{"compound": "amorphous HfO2 surface with an OH density of 6.7 nm⁻²", "system": "HfCl4 adsorbed on a full inhibitor layer of pivalic acid (bound by tBuCOOH + OH* → C5H9O2* + H2O; 3.3 per nm²), 1.19 nm² cell", "method": "ωB97M-V//r2SCAN+rVV10", "remark": "not checked against measurements; it binds more strongly between the inhibitors; one patch of a glass that a learned potential made", "molecular E_ads, negative for exothermic adsorption [eV]": -0.54}